trigonal MoTeS [P-3m1, trigonal] | r2SCAN+D4 | E_form -0.58 eV/atom
Bi2FeO6 [C2/c] | r²SCAN | E_form -1.14 eV/atom
SrCu2GeSe4 [Ama2] | r2SCAN+rVV10 | E_form -0.81 eV/atom
orthorhombic LuPtSi2 [Cmcm, orthorhombic] | r²SCAN | E_form -0.94 eV/atom
monoclinic MgRuO4 [P2/c, monoclinic] | r²SCAN | E_form -1.60 eV/atom
monoclinic LaTa3O9 [P21/m, monoclinic] | HSE06 | E_form -3.01 eV/atom
CaNiN [P42/mmc] | r²SCAN | E_form -0.76 eV/atom
cubic NbTcBe4 [F-43m, cubic] | r²SCAN | E_form -0.44 eV/atom
monoclinic Cd2ZnTe3 [Cc, monoclinic] | r2SCAN+rVV10 | E_form -0.52 eV/atom
MnIn2F6 [P-1] | r2SCAN+rVV10 | E_form -2.66 eV/atom
cubic Mg6ZrO8 [Fm-3m, cubic] | HSE06 | E_form -2.83 eV/atom
orthorhombic Rh2HfSi [Cmcm, orthorhombic] | r²SCAN | E_form -1.04 eV/atom